Calculated properties

compound & space group & case & method & remark & result \\
\hline
(221)-oriented CoSi$_{2}$ surface & - & fluorite structure, unreconstructed, terrace ending in a whole Si-Co-Si layer, vicinal to (111), second lowest-energy edge termination in PBEsol at midway chemical potentials, whose least coordinated atom is Si with 4 neighbours, with 1 more Si atom per period than the crystal and its terraces would have & RPBE on rescaled PBEsol geometries & not checked against measurements & surface energy (chemical potentials midway between the pure elements' limits) 1.68 J/m² \\
splitting of a free Ta(O)H$_{2}$ molecule into neutral TaH$_{2}$ and O fragments & - & - & r2SCAN-D4//ωB97X-D3(BJ) & not checked against measurements; a ground state's spin is unsure & bond dissociation energy at 0 K 8.60 eV \\
bare Cu(111) & - & Mg atom (in C5H5Mg; bonded to 5 C, and to 3 Cu of the surface) of reacted MgCp2 (split into C5H5Mg (on Cu) and C5H5 (on Cu)), coverage 1.14 per nm² & PBEsol ΔSCF on r2SCAN+rVV10 geometries & not checked against measurements; other products may be lower & core-level Mg 2p3/2 binding-energy shift (relative to Mg bonded to 10 C in gaseous MgCp2, after adding the adsorbate-free surface's work function) -1.75 eV \\
bare (-111) surface of monoclinic ZrO$_{2}$ & - & Cl atom (in ClMoO2; bonded to Mo) of the adsorbed product of the step MoO2Cl2 → MoO2Cl* + Cl*, coverage 0.75 per nm² & r2SCAN ΔSCF on r2SCAN+rVV10 geometries & its lab check passed, but had no case like this; the product may have lower forms & core-level Cl 2p3/2 binding energy (from the vacuum level of the adsorbate-free surface, calibrated to one measured line) 204.67 eV \\
ionizing collision of an electron with a free SOF$_{2}$ molecule producing SOF + F⁺ + 2e & - & - & ωB97M-V//ωB97X-D3(BJ) & not checked against measurements & thermochemical threshold energy at 0 K 21.44 eV \\
one H2O molecule on free-standing graphene with a six-atom hole (one ring) whose 6 rim atoms are replaced by N & - & - & r2SCAN+rVV10 & - & zero-point correction to the energy relative to the free gas (at the transition state for passing through) 0.113 eV \\
rock-salt TiN & Fm-3m & Hf on Ti's site & r2SCAN meta-GGA & not checked against measurements & isotropic principal value of the elastic dipole (positive if it expands the crystal) 9.3 eV \\
PtSi & Pnma & freestanding 0.9-nm-thick (010)-oriented thin film, 5 atomic layers, 300 K, current along [100] & PBEsol on rescaled r2SCAN geometries & not checked against measurements & ballistic conductance per width (Fermi level shifted by -0.2 eV) 5.03 G₀/nm; ballistic conductance per width (Fermi level shifted by -0.1 eV) 4.74 G₀/nm; ballistic conductance per width (Fermi level shifted by +0.1 eV) 4.38 G₀/nm; ballistic conductance per width (Fermi level shifted by +0.2 eV) 4.72 G₀/nm \\